Simulation summary

monoclinic RuPbO₃ [P2₁/m], at 8 GPa by r2SCAN+D3(BJ) (remark: doubtful: the gap is so narrow that the bands may be inverted) -> conduction-band effective mass 2.56 m_e
rhombohedral BaB₂PbO₆ [R-3] by vdW-DF2 -> conduction-band effective mass 1.01 m_e
orthorhombic TiSSe [I2₁2₁2₁] by WC -> conduction-band effective mass 1.31 m_e
tetragonal Bi₃O₄Br [P4/mmm] by GGA-PBEsol -> conduction-band effective mass 0.25 m_e